DFT results

| compound | space group | system | method | average outward displacement of the defect's nearest neighbors [Å] | displacement d_max of the most displaced host atom [Å] |
|---|---|---|---|---|---|
| AlInCdO4 | R3m | neutral oxygen vacancy (site 3 of 4), 28-atom cell | GGA-PBE | 0.194 | 0.276 |
| Be10HfZr | P6/mmm | neutral Hf-on-Be antisite (site 2 of 3), 36-atom cell | r²SCAN | 0.193 | 0.196 |
| Al3Ga2InN6 | Pm | neutral aluminum vacancy (site 2 of 3), 24-atom cell | r²SCAN | 0.254 | 0.291 |
| ordered Ga0.25Al0.75N | P-43m | neutral nitrogen vacancy, 32-atom cell | GGA-PBEsol | -0.026 | 0.059 |